Computed values

Within HSE06, the (010) surface plane of Mn₂Co₃Si [Cmmm] (11.9 Å film) is found to have a work function of 4.55 eV.
Within r2SCAN, the (100) surface plane of InSbTe₄ [C2/m] (11.1 Å film) is found to have a work function of 5.13 eV.